{"compound": "orthorhombic TmNiGe (thulium nickel germanide)", "space_group": "Pnma", "method": "r2SCAN, from the optical spectrum", "ω_p,intra [eV]": 3.73}
{"compound": "tetragonal TmTaGe (thulium tantalum germanide)", "space_group": "P4/nmm", "method": "r2SCAN, from the optical spectrum", "ω_p,intra [eV]": 3.79}
{"compound": "La4Cu2O", "space_group": "I4/mmm", "method": "r2SCAN, from the optical spectrum", "ω_p,intra [eV]": 3.13}
{"compound": "Mn3Al2B2", "space_group": "P2/m", "system": "wavelength: 532, thickness: 10", "method": "r2SCAN, from the optical spectrum", "ω_p,intra [eV]": 2.43}
{"compound": "MnCuAl2", "space_group": "P4/mmm", "method": "r2SCAN, from the optical spectrum", "ω_p,intra [eV]": 4.63}
{"compound": "tetragonal SrSc2O2 (strontium scandium oxide)", "space_group": "I4/mmm", "system": "wavelength: 1550, thickness: 10", "method": "PBEsol, from the optical spectrum", "ω_p,intra [eV]": 2.77}
{"compound": "ScTi2O5", "space_group": "C2/c", "system": "wavelength: 633, thickness: 10", "method": "PBEsol, from the optical spectrum", "ω_p,intra [eV]": 1.73}
{"compound": "rock-salt ZrSe", "method": "r2SCAN, from the optical spectrum", "ω_p,intra [eV]": 8.06}
{"compound": "trigonal TaVC (tantalum vanadium carbide)", "space_group": "P3m1", "method": "r2SCAN+rVV10, from the optical spectrum", "ω_p,intra [eV]": 2.96}
{"compound": "tetragonal MgHf4N5 (magnesium hafnium nitride)", "space_group": "I4/m", "system": "wavelength: 633, thickness: 10", "method": "PBEsol, from the optical spectrum", "ω_p,intra [eV]": 6.22}
{"compound": "hexagonal VGe2 (vanadium germanide)", "space_group": "P6222", "method": "r2SCAN, from the optical spectrum", "ω_p,intra [eV]": 2.78}
{"compound": "monoclinic K4Nb15O24 (potassium niobium oxide)", "space_group": "C2/m", "method": "r2SCAN, from the optical spectrum", "ω_p,intra [eV]": 1.80}